| crystal | symmetry | system | theory | volume [Å³ per atom] |
|---|---|---|---|---|
| Mg4CuAg | P4/mmm | - | DFT-LDA | 17 |
| MnNi3S4 | P-43m | -0.75% biaxial strain in the (110) plane | DFT (PBEsol) | 16 |
| monoclinic TiMoReS6 | Cm, No. 8 | - | HSE06+D3(BJ) | 17 |
| cubic Hf3Pb | Pm-3m, No. 221 | - | hybrid DFT (HSE06) | 22 |
| tetragonal Mg2CuAlSe4 | I-42m, No. 121 | -3% equibiaxial strain in (100) | DFT (r2SCAN) | 23 |
| tetragonal RbK2H2F | I4/mmm, No. 139 | +0.75% equibiaxial strain in (001) | MS1 | 23 |
| tetragonal Ca4BiTeSBr | I-4m2, No. 119 | - | r²SCAN0 | 30 |
| tetragonal HfAu3 | I4/mmm, No. 139 | - | r²SCAN+SOC | 18 |